Calculated properties

With TM, we obtain for a (110)-oriented surface of PtGe2 in Fm-3m (10.6 Å thick film) (remark: doubtful: it includes the strain energy of another functional's geometry) a surface energy of 1.0 J/m².